First-principles data

harmonic transition-state theory on optB88-vdW//rev-vdW-DF2 gives the reaction Si3H8* → SiH3SiH2SiH2* + H* on Si-terminated C54-TiSi2(111) precovered with 3.9 (Cp) per nm² (1.82 nm² cell) (remark: the same calculation in rev-vdW-DF2 missed its lab check on clean surfaces' barriers; the layer has a lower arrangement that the search missed; the barrier may be too high, as the path starts above the reactants' lowest state; the barrier may be too low, as DFT didn't follow the whole path) a log₁₀ of the reaction probability per gas-surface collision at 300 °C, without blocking by the layer of -15.0.
harmonic transition-state theory on r2SCAN+rVV10//rev-vdW-DF2 gives the decomposition of surface-bound SiH4 to surface-bound SiH3 and H on Mo(321) with 5.4 coadsorbed Si atoms per nm² (1.11 nm² cell) (remark: the same calculation in rev-vdW-DF2 missed its lab check on clean surfaces' barriers) a base-10 logarithm of the reactive sticking coefficient at 300 °C of 0.0.
harmonic transition-state theory on r2SCAN+rVV10//rev-vdW-DF2 gives the reaction HCOOH* → HCO* + OH* on Ru(10-15) precovered with 2.4 Me-amd per nm² (1.69 nm² cell, Me-amd: N,N'-dimethylacetamidinate) (remark: the same calculation in rev-vdW-DF2 missed its lab check on clean surfaces' barriers; any barrier to entering the layer is left out) a log₁₀ of the reaction probability per gas-surface collision at 300 °C, without blocking by the layer of 0.0.
harmonic transition-state theory on optB88-vdW//rev-vdW-DF2 predicts that the reaction NH3* → NH2* + H* on Rh(211) precovered with 1.7 (EtCp) per nm² (1.78 nm² cell) (remark: the same calculation in rev-vdW-DF2 missed its lab check on clean surfaces' barriers; any barrier to entering the layer is left out) has a log₁₀ of the reaction probability per gas-surface collision at 300 °C, without blocking by the layer of -2.4.
harmonic transition-state theory on optB88-vdW//rev-vdW-DF2 predicts that the reaction Mo(C6H6)2* → Mo(cyclo[CCHCHCHCHCH])(C6H6)* + H* on Si-terminated tetragonal MoSi2(112) precovered with 6.1 Cl per nm² (1.65 nm² cell) (remark: the same calculation in rev-vdW-DF2 missed its lab check on clean surfaces' barriers; the surface itself rearranges; the layer rearranges into a higher form than its reference, and a lower one may exist; the search may have missed a lower arrangement of the layer; may include a further rebuilding of the surface; any barrier to entering the layer is left out; only an estimate, as no saddle converged; may be too fast, as any rise to the separated fragments isn't counted) has a log₁₀ of the reaction probability per gas-surface collision at 300 °C, without blocking by the layer of -3.5.
harmonic transition-state theory on optB88-vdW//rev-vdW-DF2 gives CH3CH2I(ads) → C2H5(ads) + I(ads) on MeCp-covered Ir(111) (1.9 MeCp/nm²) (1.61 nm² cell) (remark: the same calculation in rev-vdW-DF2 missed its lab check on clean surfaces' barriers; any barrier to entering the layer is left out; further bonds break past the saddle) a log₁₀ of the reaction probability per gas-surface collision at 300 °C, without blocking by the layer of 0.0.
harmonic transition-state theory on rev-vdW-DF2 predicts that the SiH3N(CH3)2* → SiH2N(CH3)2* + H* step on Si-terminated CoSi2(111) at a 1,4-diisopropyl-1,4-diazabutadiene (iPr-dad) precoverage of 0.7 nm⁻² (1.49 nm² cell, iPr-dad: 1,4-diisopropyl-1,4-diazabutadiene) (remark: this method missed its lab check on clean surfaces' barriers; any barrier to entering the layer is left out; the saddle is mainly another motion than the bond's breaking; may be too fast, as any rise to the separated fragments isn't counted) has a log₁₀ of the reaction probability per gas-surface collision at 300 °C, without blocking by the layer of -2.4.
harmonic transition-state theory on rev-vdW-DF2 predicts that the reaction Ni(iPr-amd)2* → Ni(CH3CH(CH2)NC(CH3)NCH(CH3)CH3)(iPr-amd)* + H* on Al/Ni-terminated NiAl(110) precovered with 0.6 iPr-amd per nm² (1.64 nm² cell, iPr-amd: N,N'-diisopropylacetamidinate) (remark: this method missed its lab check on clean surfaces' barriers; any barrier to entering the layer is left out; may be too fast, as any rise to the separated fragments isn't counted) has a log₁₀ of the reaction probability per gas-surface collision at 300 °C, without blocking by the layer of -2.0.
harmonic transition-state theory on optB88-vdW//rev-vdW-DF2 gives the reaction AlCl3* → AlCl2* + Cl* on Al-terminated RuAl(100) precovered with 11.2 CO per nm² (1.07 nm² cell) (remark: the same calculation in rev-vdW-DF2 missed its lab check on clean surfaces' barriers; the saddle has no imaginary mode on a rigid slab; the layer rearranges into a higher form than its reference, and a lower one may exist; may be too fast, as any rise to the separated fragments isn't counted) a log₁₀ of the reaction probability per gas-surface collision at 300 °C, without blocking by the layer of -18.9.
harmonic transition-state theory on RPBE//rev-vdW-DF2 gives the reaction H2* → 2 H* on Al-terminated γ-TiAl(110) precovered with 13.9 N per nm² (1.37 nm² cell) (remark: the layer has a lower arrangement that the search missed; the surface itself rearranges; counts from the reactant's rearranged layer; the top may be too high, as its layer is in a higher form than the reactant's; may include a further rebuilding of the surface; a lower path may have been missed) a log₁₀ of the reaction probability per gas-surface collision at 300 °C, without blocking by the layer of -3.0.
harmonic transition-state theory on optB88-vdW//rev-vdW-DF2 predicts that the SiH2Cl2* → SiH2Cl* + Cl* step on Si-terminated NiSi2(111) at a CH2CHCH2 precoverage of 5.2 nm⁻² (1.15 nm² cell) (remark: the same calculation in rev-vdW-DF2 missed its lab check on clean surfaces' barriers; the layer has a lower arrangement that the search missed; the surface itself rearranges; the layer rearranges into a higher form than its reference, and a lower one may exist; the search may have missed a lower arrangement of the layer; the barrier may be too low, as DFT didn't follow the whole path) has a log₁₀ of the reaction probability per gas-surface collision at 300 °C, without blocking by the layer of -13.0.
harmonic transition-state theory on RPBE//rev-vdW-DF2 gives the reaction SiHCl3* → SiCl3* + H* on Si-terminated TaSi2(10-12) precovered with 11.8 Si per nm² (1.53 nm² cell) (remark: may be too fast, as any rise to the separated fragments isn't counted) a base-10 logarithm of the reactive sticking coefficient at 300 °C of -11.4.